First-principles data

When LaTiIr$_{2}$Zn [I$\bar{4}$m2] is calculated with r²SCAN, the C11 is 176 GPa, the C12 is 101 GPa, the C13 is 126 GPa, the C33 is 206 GPa, the C44 is 17.4 GPa and the C66 is 42.7 GPa.
We ran r²SCAN on Mg$_{3}$RhGa$_{3}$ [C2/m] and found that its C44 is 31.0 GPa, its C55 is 47.8 GPa, its C66 is 32.2 GPa, its C15 is -0.4 GPa, its C25 is 8.0 GPa and its C35 is -0.6 GPa.
We ran r²SCAN on CeNi$_{4}$B [P6/mmm] and found that its C11 is 271 GPa, its C12 is 105 GPa, its C13 is 120 GPa, its C33 is 290 GPa and its C44 is 72.1 GPa.
When Er$_{2}$Cr$_{2}$C$_{3}$ [C2/m] is calculated with r²SCAN, the C46 is 18.8 GPa.
We ran r²SCAN on Ca$_{7}$Cu$_{17}$O$_{24}$ [Pm] and found that its C44 is 81.4 GPa, its C55 is 22.1 GPa, its C66 is 26.8 GPa, its C15 is 2.5 GPa, its C25 is 2.2 GPa and its C35 is 5.0 GPa.
When CsRbSnS3 [C2/m] is calculated with r2SCAN+rVV10, the C46 is -0.8 GPa.
When Sc4Cu2In5 [P2/m] is calculated with r²SCAN, the C11 is 129 GPa, the C12 is 54.6 GPa, the C13 is 50.2 GPa, the C22 is 105 GPa, the C23 is 51.3 GPa and the C33 is 145 GPa.
When MgFe$_{2}$O$_{5}$ [Cmcm] is calculated with r2SCAN+U, the C11 is 215 GPa, the C12 is 97.5 GPa, the C13 is 94.1 GPa, the C22 is 230 GPa, the C23 is 70.8 GPa and the C33 is 254 GPa.